{"compound": "Ir1 Mn3", "system": "(0001)-cut slab, thickness ~8 Å, Mg replacing the outermost Mn atoms", "method": "PW91", "E_vac − E_F [eV]": 3.8}